| Formula | System | Theory | Remark | Result |
|---|---|---|---|---|
| polar orthorhombic (Pca21) HfO2 with Mg on 3.12% of the cation sites and Nb on 6.25% of the cation sites | stress-free, one quasi-random Hf29Nb2MgO64 cell | r²SCAN+rVV10 | - | ⟨ε^S⟩, static relative permittivity 21.9; static dielectric constant along the long a axis at fixed strain 19.5; ε_22(0), electronic plus ionic, at fixed strain 24.0; static relative permittivity ε_r along the polar c-axis at constant strain 22.3 |
| SiH2CH3* on Si-terminated tetragonal WSi2(112) with F* preadsorbed at 16.9 nm⁻² | slab cell with a surface area of 1.24 nm² | r²SCAN+rVV10//rev-vdW-DF2 | the same calculation in rev-vdW-DF2 missed its lab check on clean surfaces; the surface itself rearranges; the layer rearranges into a lower form than its reference; an adsorbed state may be short-lived; the layer has a lower arrangement that the search missed; may include a further rebuilding of the surface | coverage-induced change in adsorption energy from the clean surface (positive if weaker) 1.22 eV |
| Be-doped GaSb (F-43m, 6.25% of Ga sites substituted, 1.1×10²¹ cm⁻³) | periodic dopant array, charge state q = 0, cell fixed to the undoped r2SCAN+rVV10 lattice, no SOC | DFT (r2SCAN) | the same calculation in HSE06 missed its lab check | computed bandgap shift upon doping, measured between the host-like band edges 0.085 eV |
| diffusion of the pair of substitutional P and a vacancy on Ni sites along the (011) twin boundary in MnP-type NiSi | - | DFT (PBEsol) | not checked against measurements; a path might leave an antisite behind; the defect's lowest form includes an antisite, and might come apart | minimum migration barrier over directions, relative to the bulk value -0.36 eV; migration barrier in the easiest direction minus the bulk's, plus the segregation energy -0.87 eV |
| non-crystalline In–Ga–Zn oxide with [In]:[Ga]:[Zn] = 3:1:2 | O atom (bonded to 3 In and 1 Zn; 3.79 Å from the defect) at interstitial H (charge -1; as a hydroxyl; nearest metals Ga at 2.3 Å, In at 2.6 Å, In at 2.8 Å, In at 2.8 Å and Ga at 3.0 Å) | DFT (r2SCAN) | such values missed their lab check; a learned potential made the glass; it may ionize in a larger cell; metals trap two of the electrons, and in HSE06 such forms are almost never as stable as charge +1 | NQCC C_Q for ¹⁷O -2.64 MHz; EFG asymmetry parameter η 0.87 |
| Hacac adsorbed on Al-terminated Ni2Al3(10-11) | Hacac: acetylacetone (enol) | optB88-vdW//rev-vdW-DF2 | the same calculation in rev-vdW-DF2 missed its lab check | adsorption energy E_ads (negative = bound) -2.97 eV; ΔE_form with CH4, H2O and H2 gases as the energy reference 2.25 eV |
| interstitial H in amorphous In-Al-Zn oxide (In:Al:Zn = 3:1:2) | 154-atom sample no. 3 | HSE06 (relaxed in HSE06) | a learned potential made the glass; the activation energy is too high, to judge by measurements on In-Ga-Zn oxides | long-range migration enthalpy E_m from the ground-state site, q = +1 1.56 eV |
| (101)-oriented alpha-cristobalite SiO2 with 4.9 Q3 Si-OH surface sites per nm² | band of the antisymmetric C-H stretch of CH3 bonded to Al (6 modes per cell) at the reacting site after the step O-SiMe3* + [AlMe2(OiPr)]2 → O-Al2Me3(OiPr)2* + SiMe4 (earlier: SiMe3(NMe2) binds at O-H and loses NMe2 as HNMe2), 1.6 nm² per periodic cell | DFT (PBEsol) | not checked against measurements; the product may have lower forms | I_IR per cell (E ⊥ surface) 6.4 km/mol |